Relaxed structures from a DFT study of Te on Sb's site at the Sb core of the 90° Shockley partial in AlSb (F-43m)

They can include metastable forms and reference structures, such as a clean host or a free molecule. Learned potentials proposed many of the starting structures, and made any amorphous part.

The defect in the dipole's cell (Al288Sb287Te, charge -1), relaxed in r2SCAN:
576
Lattice="21.3824 -21.4636 0.0156 23.9224 21.4636 -0.0279 0 0 17.4789" pbc="T T T"
Sb 22.244 -18.338 0.015
Al 24.742 -17.434 0.018
Sb 24.631 -14.756 0.013
Sb 17.066 -14.745 0.01
Al 19.594 -13.851 0.015
Al 27.118 -13.818 0.008
Sb 11.951 -11.189 0.019
Sb 19.56 -11.17 0.013
Sb 27.086 -11.154 0.009
Al 22.087 -10.28 0.012
Sb 22.123 -7.602 0.015
Sb 29.614 -7.62 0.015
Al 32.119 -6.754 0.037
Al 9.37 -6.669 0.018
Al 17.09 -6.694 0.006
Al 24.645 -6.698 0.014
Sb 32.18 -4.092 0.034
Sb 9.277 -3.989 0.021
Sb 17.222 -4.017 0.002
Sb 24.776 -4.024 0.013
Al 4.175 -3.12 0.014
Al 19.789 -3.129 0.01
Al 27.297 -3.103 0.006
Sb 20.159 -0.468 0.006
Sb 27.635 -0.445 0
Al 1.246 0.455 0.032
Al 22.685 0.458 -0.002
Sb 23.024 3.123 0.008
Sb 30.648 3.067 -0.004
Sb 38.583 3.087 0.009
Sb 15.633 3.263 -0.002
Al 33.265 3.892 0.043
Al 25.564 4.033 0.008
Al 41.101 4.039 -0.01
Al 18.126 4.077 0.009
Sb 33.315 6.614 0.017
Sb 18.203 6.732 0.008
Sb 25.687 6.71 0.006
Al 20.703 7.615 0.003
Al 28.225 7.598 0.011
Al 35.855 7.558 -0.008
Sb 20.726 10.282 0.002
Sb 28.264 10.28 0.003
Al 15.72 11.122 0.018
Al 23.231 11.186 -0.004
Al 30.798 11.173 0.009
Sb 23.189 13.861 -0.011
Sb 30.771 13.86 -0.005
Al 18.186 14.683 -0.016
Al 25.699 14.759 -0.011
Sb 25.584 17.435 -0.021
Al 20.543 18.313 -0.021
Sb 3.794 -0.452 0.099
Al 8.66 0.432 0.066
Sb 15.696 13.779 0.052
Al 34.693 -3.283 0.17
Al 15.093 0.674 0.325
Sb 35.172 -0.673 0.623
Al 12.729 0.663 1.409
Sb 37.825 -0.651 1.913
Sb 13.322 -3.893 2.024
Al 13.26 -6.599 2.12
Sb 31.253 -0.481 2.124
Sb 11.937 3.173 2.062
Al 7.063 4.077 2.145
Al 9.472 7.633 2.125
Sb 18.485 -18.322 2.192
Al 20.997 -17.42 2.2
Sb 20.869 -14.747 2.196
Sb 28.362 -14.724 2.175
Al 15.745 -13.894 2.195
Al 23.382 -13.856 2.196
Sb 15.744 -11.189 2.19
Sb 23.34 -11.18 2.194
Sb 30.825 -11.179 2.173
Al 33.345 -10.359 2.185
Al 18.285 -10.282 2.2
Al 25.848 -10.275 2.197
Al 10.692 -10.238 2.207
Sb 33.338 -7.714 2.191
Sb 18.328 -7.593 2.208
Sb 25.876 -7.604 2.196
Sb 10.707 -7.522 2.199
Al 20.871 -6.704 2.202
Al 28.386 -6.713 2.194
Sb 5.494 -3.995 2.207
Sb 21.006 -4.025 2.211
Sb 28.485 -4.04 2.19
Al 38.25 -3.282 2.168
Al 30.993 -3.155 2.21
Al 15.968 -3.068 2.168
Al 23.549 -3.113 2.198
Al 8.02 -3.041 2.246
Sb 23.86 -0.444 2.207
Al 19.04 0.439 2.228
Al 26.403 0.475 2.171
Al 42.825 0.478 2.164
Sb 4.604 3.116 2.186
Sb 19.295 3.112 2.195
Sb 26.818 3.133 2.195
Al 37.168 3.886 2.181
Al 21.803 4.024 2.198
Al 29.404 3.996 2.188
Al 14.381 4.152 2.154
Sb 37.123 6.609 2.173
Sb 21.925 6.7 2.191
Sb 29.497 6.687 2.193
Sb 14.448 6.796 2.185
Al 16.964 7.603 2.191
Al 24.44 7.612 2.191
Al 32.057 7.551 2.21
Sb 16.975 10.258 2.198
Sb 24.482 10.291 2.185
Sb 32.089 10.264 2.192
Al 19.471 11.16 2.187
Al 27.004 11.192 2.186
Sb 19.431 13.827 2.181
Sb 26.979 13.875 2.179
Al 21.923 14.739 2.176
Al 29.505 14.785 2.182
Sb 21.804 17.411 2.162
Al 24.292 18.326 2.163
Sb 23.955 21 2.179
Al 35.834 -6.861 2.278
Sb 16.544 -0.448 2.263
Al 5.109 0.46 2.259
Sb 34.516 3.019 2.284
Sb 35.794 -4.216 2.373
Sb 7.71 -0.367 2.418
Al 33.728 0.439 2.562
Sb 12.771 -0.404 3.941
Al 38.915 0.447 4.193
Sb 14.504 -7.521 4.343
Al 12.164 -3.002 4.269
Sb 41.504 -0.46 4.268
Al 30.092 0.449 4.301
Sb 15.548 3.114 4.32
Sb 38.558 3.108 4.344
Al 41.099 4.025 4.339
Al 10.734 4.118 4.272
Sb 10.718 6.775 4.298
Al 20.546 18.335 4.335
Sb 22.252 -18.335 4.385
Al 24.752 -17.434 4.388
Sb 17.062 -14.759 4.374
Sb 24.625 -14.762 4.382
Al 19.592 -13.862 4.379
Al 27.124 -13.866 4.376
Sb 11.956 -11.187 4.386
Sb 19.561 -11.182 4.379
Sb 27.072 -11.2 4.377
Al 22.087 -10.288 4.379
Al 29.575 -10.327 4.363
Al 14.484 -10.233 4.366
Sb 29.569 -7.675 4.373
Sb 22.126 -7.611 4.38
Al 32.087 -6.89 4.373
Al 17.068 -6.659 4.391
Al 24.644 -6.701 4.379
Al 9.452 -6.545 4.39
Sb 32.079 -4.258 4.364
Sb 39.479 -4.096 4.379
Sb 17.168 -3.97 4.404
Sb 24.772 -4.027 4.38
Sb 9.482 -3.812 4.396
Al 4.147 -3.133 4.382
Al 19.759 -3.11 4.396
Al 27.292 -3.12 4.373
Sb 3.784 -0.461 4.383
Sb 27.576 -0.45 4.368
Al 15.271 0.426 4.421
Al 1.26 0.461 4.368
Al 22.678 0.459 4.424
Sb 23.033 3.125 4.385
Sb 30.655 3.09 4.401
Sb 8.239 3.257 4.363
Al 18.053 4 4.37
Al 25.571 4.039 4.378
Sb 33.316 6.637 4.424
Sb 18.17 6.673 4.372
Sb 25.699 6.72 4.375
Al 13.213 7.641 4.369
Al 20.675 7.581 4.374
Al 28.238 7.614 4.372
Al 35.866 7.561 4.367
Sb 13.207 10.288 4.374
Sb 20.711 10.254 4.368
Sb 28.29 10.305 4.368
Al 15.73 11.1 4.391
Al 23.215 11.169 4.37
Al 30.828 11.222 4.367
Sb 15.717 13.746 4.419
Sb 23.179 13.845 4.362
Sb 30.838 13.929 4.36
Al 18.185 14.699 4.371
Al 25.687 14.746 4.361
Sb 25.563 17.421 4.352
Al 34.509 -3.313 4.545
Sb 20.13 -0.448 4.475
Al 33.284 3.927 4.474
Al 8.826 0.667 4.702
Sb 33.995 -0.691 5.036
Al 11.184 0.655 5.787
Sb 31.383 -0.662 6.349
Sb 37.93 -0.504 6.43
Sb 11.909 3.17 6.44
Sb 15.768 -11.154 6.547
Sb 30.828 -11.183 6.546
Al 13.257 -6.599 6.549
Sb 13.313 -3.89 6.544
Al 30.955 -3.288 6.539
Al 38.219 -3.184 6.541
Al 42.763 0.456 6.476
Al 14.401 4.041 6.519
Sb 14.431 6.711 6.539
Sb 37.189 6.698 6.549
Al 9.478 7.621 6.5
Sb 19.439 13.805 6.544
Sb 26.968 13.855 6.545
Al 21.921 14.749 6.542
Al 29.491 14.757 6.541
Sb 21.8 17.426 6.528
Al 24.291 18.339 6.534
Sb 23.949 21.015 6.516
Sb 18.456 -18.336 6.558
Al 20.976 -17.437 6.567
Sb 20.856 -14.759 6.569
Sb 28.359 -14.718 6.577
Al 23.372 -13.868 6.568
Al 15.793 -13.844 6.561
Sb 23.329 -11.191 6.567
Al 18.306 -10.27 6.563
Al 25.837 -10.291 6.559
Al 33.337 -10.331 6.575
Al 10.694 -10.238 6.571
Sb 33.332 -7.683 6.579
Sb 18.348 -7.589 6.559
Sb 25.859 -7.621 6.565
Sb 10.707 -7.525 6.571
Al 35.843 -6.859 6.606
Al 28.37 -6.753 6.557
Al 20.889 -6.703 6.566
Sb 28.443 -4.089 6.565
Sb 5.467 -4.031 6.557
Sb 21.029 -4.028 6.566
Al 7.981 -3.066 6.561
Al 23.573 -3.116 6.573
Al 15.925 -3.036 6.611
Sb 23.926 -0.452 6.587
Al 4.896 0.45 6.609
Al 18.824 0.45 6.646
Al 26.449 0.481 6.573
Sb 4.598 3.126 6.563
Sb 19.266 3.107 6.565
Sb 26.814 3.143 6.569
Al 21.789 4.013 6.564
Al 29.382 4.023 6.565
Al 37.274 4.009 6.566
Al 7.067 4.085 6.575
Sb 21.917 6.693 6.561
Sb 29.491 6.708 6.565
Al 16.944 7.565 6.557
Al 24.436 7.6 6.56
Al 32.04 7.598 6.58
Sb 16.972 10.222 6.566
Sb 24.477 10.279 6.554
Sb 32.082 10.296 6.56
Al 19.467 11.139 6.552
Al 27.001 11.174 6.553
Sb 35.809 -4.213 6.65
Sb 7.382 -0.445 6.659
Sb 34.734 3.086 6.651
Sb 16.213 -0.364 6.784
Al 35.479 0.491 6.874
Sb 11.151 -0.431 8.301
Al 11.794 -3.03 8.63
Al 39.107 0.415 8.629
Al 10.745 4.104 8.638
Al 27.117 -13.819 8.748
Sb 27.084 -11.155 8.747
Al 14.497 -10.262 8.738
Al 29.596 -10.287 8.729
Sb 14.54 -7.568 8.711
Sb 29.614 -7.62 8.742
Al 17.095 -6.69 8.748
Sb 39.465 -4.116 8.712
Sb 17.229 -4.013 8.745
Sb 41.635 -0.467 8.696
Sb 27.766 -0.447 8.692
Al 30.365 0.442 8.681
Sb 8.303 3.122 8.729
Sb 30.699 3.106 8.723
Sb 38.575 3.074 8.74
Sb 15.631 3.264 8.739
Al 41.096 4.028 8.729
Sb 18.201 6.734 8.75
Sb 25.688 6.71 8.749
Sb 10.709 6.759 8.684
Al 13.213 7.609 8.724
Al 20.701 7.619 8.745
Al 35.871 7.575 8.737
Sb 13.206 10.264 8.736
Sb 20.724 10.286 8.744
Sb 28.265 10.277 8.744
Al 15.726 11.091 8.747
Al 23.229 11.189 8.737
Sb 23.187 13.864 8.73
Sb 30.771 13.861 8.736
Al 18.185 14.686 8.719
Al 25.698 14.761 8.729
Sb 25.58 17.437 8.72
Al 20.539 18.319 8.716
Sb 22.24 -18.339 8.755
Al 24.739 -17.436 8.758
Sb 17.065 -14.751 8.751
Sb 24.629 -14.758 8.754
Al 19.593 -13.854 8.756
Sb 11.958 -11.175 8.76
Sb 19.561 -11.17 8.754
Al 22.089 -10.279 8.754
Sb 22.129 -7.598 8.758
Al 32.122 -6.763 8.754
Al 9.371 -6.669 8.759
Al 24.654 -6.695 8.754
Sb 32.198 -4.094 8.757
Sb 9.277 -3.99 8.762
Sb 24.796 -4.016 8.764
Al 4.173 -3.12 8.754
Al 19.797 -3.125 8.756
Al 27.327 -3.105 8.756
Sb 3.784 -0.453 8.836
Sb 20.175 -0.464 8.756
Al 8.662 0.431 8.807
Al 1.231 0.452 8.767
Al 22.708 0.457 8.759
Sb 23.028 3.124 8.752
Al 25.567 4.033 8.756
Al 33.305 3.957 8.789
Al 18.124 4.08 8.751
Sb 33.323 6.66 8.752
Al 28.228 7.593 8.755
Al 30.798 11.174 8.752
Sb 15.711 13.739 8.76
Al 34.717 -3.277 8.87
Al 15.089 0.676 9.068
Sb 35.213 -0.667 9.255
Al 12.727 0.664 10.15
Sb 37.833 -0.65 10.715
Sb 13.322 -3.892 10.764
Sb 11.935 3.174 10.803
Sb 18.477 -18.326 10.935
Al 20.989 -17.422 10.941
Sb 20.869 -14.747 10.938
Sb 28.361 -14.721 10.916
Al 15.749 -13.892 10.937
Al 23.382 -13.854 10.937
Sb 15.749 -11.187 10.931
Sb 23.345 -11.177 10.935
Sb 30.82 -11.173 10.914
Al 18.289 -10.279 10.941
Al 25.854 -10.27 10.936
Al 33.334 -10.347 10.936
Sb 33.331 -7.689 10.932
Sb 18.335 -7.588 10.949
Sb 25.887 -7.596 10.939
Sb 10.708 -7.522 10.94
Al 20.88 -6.699 10.944
Al 28.398 -6.709 10.922
Al 13.261 -6.598 10.86
Sb 5.492 -3.995 10.947
Al 38.234 -3.286 10.916
Al 15.967 -3.067 10.907
Al 23.57 -3.105 10.946
Al 31.007 -3.118 10.897
Sb 23.947 -0.442 10.941
Al 26.529 0.458 10.917
Al 42.794 0.47 10.899
Sb 4.603 3.117 10.926
Sb 19.294 3.116 10.936
Sb 26.842 3.127 10.929
Al 37.172 3.882 10.922
Al 21.803 4.028 10.938
Al 29.426 3.981 10.946
Al 7.062 4.079 10.885
Al 14.38 4.152 10.896
Sb 37.132 6.608 10.914
Sb 21.925 6.703 10.93
Sb 29.509 6.676 10.931
Sb 14.449 6.795 10.929
Al 9.47 7.636 10.867
Al 16.964 7.605 10.935
Al 24.44 7.613 10.932
Sb 16.975 10.259 10.942
Sb 24.482 10.292 10.925
Sb 32.091 10.268 10.934
Al 19.469 11.165 10.927
Al 27.004 11.193 10.926
Sb 19.426 13.833 10.921
Sb 26.978 13.875 10.918
Al 21.919 14.745 10.915
Al 29.504 14.785 10.923
Sb 21.795 17.416 10.903
Al 24.284 18.33 10.902
Sb 23.934 21.002 10.911
Al 10.694 -10.237 10.951
Al 35.858 -6.923 10.98
Sb 35.804 -4.304 11.036
Sb 21.022 -4.018 10.953
Sb 28.513 -4.033 10.957
Al 8.018 -3.041 10.985
Sb 31.348 -0.468 10.969
Sb 16.544 -0.448 11.001
Al 19.037 0.443 10.967
Al 5.104 0.46 10.995
Sb 34.523 3.053 11.003
Al 32.064 7.557 10.961
Sb 7.706 -0.366 11.156
Al 33.841 0.45 11.194
Sb 12.769 -0.405 12.68
Al 12.163 -3.003 13.008
Sb 41.523 -0.453 13.039
Al 38.917 0.412 12.99
Al 10.734 4.121 13.012
Sb 10.719 6.779 13.038
Sb 22.253 -18.331 13.124
Al 24.753 -17.426 13.127
Sb 17.06 -14.767 13.117
Sb 24.633 -14.752 13.121
Al 19.589 -13.864 13.121
Al 27.132 -13.849 13.116
Sb 11.959 -11.193 13.127
Sb 19.564 -11.182 13.119
Sb 27.089 -11.175 13.118
Al 22.091 -10.285 13.12
Al 29.595 -10.295 13.106
Al 14.483 -10.235 13.106
Sb 22.137 -7.606 13.121
Sb 29.588 -7.622 13.12
Sb 14.505 -7.522 13.082
Al 32.112 -6.86 13.128
Al 17.068 -6.659 13.129
Al 24.658 -6.692 13.123
Al 9.451 -6.545 13.13
Sb 39.467 -4.086 13.131
Sb 17.167 -3.97 13.14
Sb 24.798 -4.018 13.124
Sb 9.481 -3.812 13.135
Al 4.144 -3.131 13.12
Al 19.759 -3.107 13.129
Al 27.318 -3.091 13.14
Sb 3.778 -0.46 13.117
Sb 27.696 -0.439 13.138
Al 1.252 0.463 13.099
Al 22.701 0.457 13.139
Sb 15.549 3.112 13.059
Sb 23.04 3.124 13.117
Sb 38.544 3.083 13.092
Sb 8.24 3.259 13.102
Al 18.052 4.005 13.111
Al 25.582 4.031 13.114
Al 41.079 4.013 13.084
Sb 18.169 6.678 13.117
Sb 25.703 6.714 13.109
Al 13.213 7.646 13.109
Al 20.674 7.584 13.113
Al 28.243 7.609 13.109
Al 35.868 7.553 13.11
Sb 13.209 10.296 13.114
Sb 20.71 10.256 13.107
Sb 28.291 10.302 13.104
Al 15.733 11.108 13.136
Al 23.214 11.172 13.109
Al 30.829 11.219 13.111
Sb 23.175 13.847 13.1
Sb 30.838 13.927 13.101
Al 18.185 14.711 13.114
Al 25.684 14.748 13.099
Sb 25.56 17.423 13.089
Al 20.539 18.344 13.08
Te 32.142 -4.128 13.158
Al 34.704 -3.237 13.199
Sb 35.091 -0.679 13.17
Sb 20.145 -0.447 13.2
Al 15.268 0.425 13.158
Sb 30.669 3.076 13.155
Al 33.284 3.911 13.22
Sb 33.323 6.626 13.166
Sb 15.716 13.754 13.163
Al 30.27 0.401 13.267
Al 8.824 0.668 13.44
Al 11.183 0.655 14.526
Al 42.793 0.46 15.224
Sb 11.91 3.17 15.178
Al 9.481 7.629 15.238
Sb 18.457 -18.335 15.3
Al 20.976 -17.433 15.307
Sb 20.862 -14.754 15.308
Sb 28.363 -14.712 15.316
Al 15.778 -13.861 15.299
Al 23.377 -13.86 15.308
Sb 15.761 -11.167 15.286
Sb 23.34 -11.181 15.307
Sb 30.831 -11.171 15.287
Al 18.3 -10.277 15.301
Al 25.849 -10.272 15.301
Al 33.337 -10.312 15.307
Al 10.693 -10.243 15.309
Sb 18.344 -7.595 15.296
Sb 25.883 -7.598 15.308
Sb 33.341 -7.65 15.332
Sb 10.706 -7.528 15.31
Al 20.885 -6.706 15.302
Al 28.396 -6.708 15.32
Al 13.255 -6.601 15.287
Sb 5.467 -4.03 15.294
Sb 21.021 -4.031 15.298
Sb 28.516 -4.04 15.311
Sb 13.311 -3.892 15.281
Al 7.98 -3.065 15.299
Al 23.563 -3.116 15.304
Al 38.22 -3.147 15.296
Al 15.923 -3.037 15.347
Sb 23.918 -0.453 15.309
Sb 31.708 -0.485 15.327
Sb 37.945 -0.475 15.275
Al 4.894 0.451 15.344
Al 26.442 0.473 15.297
Sb 4.599 3.129 15.301
Sb 19.268 3.106 15.3
Sb 26.818 3.138 15.305
Al 14.403 4.04 15.256
Al 21.791 4.011 15.296
Al 29.388 4.025 15.311
Al 37.238 3.962 15.307
Al 7.068 4.089 15.313
Sb 14.435 6.709 15.275
Sb 21.919 6.691 15.296
Sb 29.49 6.709 15.303
Sb 37.175 6.663 15.293
Al 16.942 7.575 15.302
Al 24.438 7.597 15.293
Al 32.044 7.582 15.324
Sb 16.968 10.236 15.318
Sb 24.478 10.277 15.29
Sb 32.084 10.285 15.302
Al 19.468 11.141 15.292
Al 27.001 11.174 15.289
Sb 19.436 13.806 15.284
Sb 26.967 13.854 15.281
Al 21.92 14.749 15.283
Al 29.49 14.757 15.279
Sb 21.799 17.425 15.267
Al 24.291 18.339 15.274
Sb 23.971 21.017 15.263
Al 35.856 -6.828 15.355
Sb 35.799 -4.184 15.406
Al 30.973 -3.012 15.406
Sb 7.38 -0.444 15.396
Al 18.825 0.448 15.37
Sb 34.698 3.008 15.391
Sb 16.214 -0.365 15.517
Al 35.337 0.37 15.561
Sb 11.151 -0.43 17.039
Al 30.203 0.393 17.322
Sb 14.535 -7.575 17.449
Sb 39.469 -4.123 17.448
Al 11.794 -3.03 17.368
Al 39.186 0.451 17.389
Al 10.747 4.105 17.376
Sb 10.711 6.761 17.42
Al 14.489 -10.271 17.475
Al 29.596 -10.285 17.474
Sb 41.685 -0.47 17.451
Sb 8.304 3.123 17.466
Al 13.216 7.61 17.454
Sb 13.21 10.265 17.46
